{"compound": "P21/m TaSe3(001) on Pnma NiSi(001)", "method": "r2SCAN+rVV10", "work of separation (WoS) [J/m^2]": 1.16, "closest atomic contact across the interface [angstrom]": 2.39, "Φ(TaSe3) − Φ(NiSi) [eV]": 1.02}
{"compound": "rhombohedral Sb (0001)/L12 ScRh3 (100) interface, coincidence cell 3", "method": "r2SCAN+rVV10", "work of separation (WoS) [J/m^2]": 2.89, "closest atomic contact across the interface [angstrom]": 2.49, "Φ(Sb) − Φ(ScRh3) [eV]": -0.372}
{"compound": "R3m NiS(11-20) on P42/mnm MgF2(100), fit 2", "method": "r2SCAN+rVV10", "remark": "this method failed a lab check: work of separation", "work of separation (WoS) [J/m^2]": 0.232}
{"compound": "Ibam Ti6Ge5(010) on C2/m As2Te3(100)", "method": "r2SCAN+rVV10", "remark": "this method failed a lab check: work of separation", "work of separation (WoS) [J/m^2]": 2.07}
{"compound": "bcc Nb (111)/rhombohedral PtTe (0001) interface", "method": "r2SCAN+rVV10", "work of separation (WoS) [J/m^2]": 2.24, "closest atomic contact across the interface [angstrom]": 2.83, "Φ(Nb) − Φ(PtTe) [eV]": -0.882}
{"compound": "Fm-3m Co2MnSi(110) on P21/m PbTi3O7(100), fit 2", "method": "r2SCAN+rVV10", "remark": "this method failed a lab check: work of separation", "work of separation (WoS) [J/m^2]": 0.909}
{"compound": "rock-salt MgO (100)/hexagonal MoTe2 (0001) interface", "method": "r2SCAN+rVV10", "work of separation (WoS) [J/m^2]": 0.419, "closest atomic contact across the interface [angstrom]": 3.25, "interface dipole barrier [eV]": -0.0145}
{"compound": "Pnma NdGaO3(100) on I-42d CuGaSe2(110), fit 2", "method": "r2SCAN+rVV10", "work of separation (WoS) [J/m^2]": 1.29, "closest atomic contact across the interface [angstrom]": 1.89, "interface dipole barrier [eV]": -1.23}
{"compound": "zinc-blende BeTe (100)/tetragonal ZrO2 (001) interface", "method": "r2SCAN+rVV10", "work of separation (WoS) [J/m^2]": 0.982, "closest atomic contact across the interface [angstrom]": 1.52, "interface dipole barrier [eV]": 0.881}
{"compound": "tetragonal AgAuF4 (100)/cubic SrN2O6 (100) interface, coincidence cell 2", "method": "r2SCAN+rVV10", "work of separation (WoS) [J/m^2]": 0.427, "closest atomic contact across the interface [angstrom]": 2.34, "interface dipole barrier [eV]": -0.355}
{"compound": "tetragonal MoO2 (101)/wurtzite-derived Zn2PN3 (100) interface, coincidence cell 2", "method": "r2SCAN+rVV10", "remark": "this method failed a lab check: work of separation", "work of separation (WoS) [J/m^2]": 1.97}
{"compound": "I41/a CaWO4(001) on Cmc21 K2S3(010)", "method": "r2SCAN+rVV10", "work of separation (WoS) [J/m^2]": 0.458, "closest atomic contact across the interface [angstrom]": 2.75, "interface dipole barrier [eV]": 0.317}